[DFT (r2SCAN)] Li₂CoSnS₄ (I4̄2m): softest optical mode frequency at q = 0 (negative if unstable) = 108.2 cm⁻¹